First-principles data

Q: What does DFT (r2SCAN) give for NbSrNO2 (space group P4/mmm)?
A: The transverse elastic wave velocity in the polycrystal is 4.680 km/s and the Θ_D (elastic) is 653.3 K.

Q: What does DFT-LDA give for MnPt5Zn4 (space group P4/mmm)?
A: The computed bandgap energy is 0.00 eV.

Q: What does optB88-vdW give for V2ZrC2 (space group R-3m) (remark: doubtful: it includes the strain energy of another functional's geometry)?
A: The E_f is -0.60 eV atom⁻¹.

Q: What does hybrid DFT (HSE06) give for Pb2RaP2 (space group P-3m1)?
A: The computed bandgap energy is 0.50 eV.

Q: What does DFT (PBEsol) give for Pt6TaSb (space group P4/mmm)?
A: The calculated density is 19.11 g cm⁻³, the mean nearest-neighbour distance is 2.761 angstrom, the lattice parameter a is 3.971 angstrom, the unit cell dimension c is 8.121 angstrom and the avg. NN distance at the Pt site (12 neighbors) is 2.830 angstrom.

Task: estimate the rev-vdW-DF2 result for high-temperature WLa2O6.
Answer: average electron effective mass 1.42 mₑ

Q: What does DFT (PBEsol) give for Rh2Ir2ZrY3 (space group P4mm)?
A: The computed bandgap energy is 0.00 eV.

Q: What does EAM (force field) give for CuAg (space group P4/mmm) (remark: doubtful: it relaxed to a cell whose proportions differ from the given one's by over 8%)?
A: The compression modulus is 138 GPa.

Q: What does HSE12s give for Zn2Ge3 (space group C2/m)?
A: The computed bandgap energy is 0.00 eV.

Task: estimate the v2-sregTM result for RuCaC (space group P4/nmm) (at a pressure of 3 GPa).
Answer: computed bandgap energy 0.00 eV

Task: estimate the DFT-LDA result for TlTiBr6 (space group R-3).
Answer: D(E) averaged from about 0.2 eV below to about 0.2 eV above E_F 0.478 states/eV per atom

Task: estimate the hybrid DFT (HSE06) result for silver thioarsenate (Ag3AsS4) (space group Pmn2_1) (at a pressure of 2 GPa).
Answer: computed smallest direct gap 1.775 eV

Measurements on unstrained NiTiO3 (trigonal, R-3) find an ordered moment of 2.2 μB (for Ni, 4.2 K).
Q: What does hybrid DFT (HSE06) give for nickel(II) titanate (NiTiO3) (space group R32) (biaxially strained by -4.5% in the (0001) plane) (remark: not the ground state)?
A: The highest spin moment of any atom is 1.671 μ_B.

Task: estimate the DFT (r2SCAN) result for CdZnCaSeO6 (space group R3) (fixed CaZnCdTeO6 cell).
Answer: optical reflectivity at a wavelength of 589 nm 13.74 %, index of refraction n for 589 nm light 2.178, optical extinction coefficient at a wavelength of 589 nm 0.009, index of refraction n for 193 nm light 2.249 and optical extinction coefficient at a wavelength of 193 nm 0.400

Q: What does hybrid DFT (HSE06) give for Zn3Mg2Te2O3 (space group P1)?
A: The lattice parameter a is 5.293 angstrom, the lattice constant b is 6.252 angstrom, the unit cell dimension c is 6.328 angstrom, the calculated density is 5.217 g cm⁻³ and the mean nearest-neighbour distance is 2.124 angstrom.

Task: estimate the TPSS result for Ti2CN (space group P-3m1) (ordered P-3m1 structure with 100% unlike-atom pairs).
Answer: computed bandgap energy 0.00 eV

Q: What does rVV10 give for PdNiPt2Se8 (space group P-1)?
A: The atomic volume is 20.9 Å3/atom.

Q: What does BEEF-vdW give for vanadium monoxide (VO) (space group I-4m2)?
A: The highest spin moment of any atom is 1.850 μ_B.

Q: What does DD-PBE0 give for LaNaCs2F6 (space group I4/m)?
A: The computed smallest direct gap is 11.76 eV.

Q: What does DFT (r2SCAN) give for beta-digallium triselenide ([100], [010] shear strain component = +1.8%)?
A: The mean nearest-neighbour distance is 2.385 angstrom, the distance from gallium to the closest atom in its first coordination shell is 2.336 angstrom and the first-shell Ga bond distance (max.) is 2.471 angstrom.

Q: What does SevenNet-0 (machine-learned potential) give for Co7Ti (space group Fm-3m)?
A: The polycrystalline longitudinal elastic wave velocity v_l is 5.428 km/s, the transverse elastic wave velocity in the polycrystal is 2.741 km/s and the Θ_D (elastic) is 408.0 K.

When unstrained Cr (Im-3m) is measured, the refractive index is 3.2112 (at 589.29 nm).
Task: estimate the DFT (PBEsol) result for bcc chromium metal (biaxially strained by -0.5% in the (001) plane).
Answer: optical reflectivity at a wavelength of 589 nm 62.39 %, index of refraction n for 589 nm light 4.484 and index of refraction n for 193 nm light 0.747

Task: estimate the DFT (PBEsol) result for SnCd4STe2Se2 (space group C2/m).
Answer: atomic volume 24.4 Å3/atom

Q: What does SCAN give for AlMn3Cr2 (space group P4/mmm) (at a pressure of 7.5 GPa)?
A: The computed bandgap energy is 0.00 eV.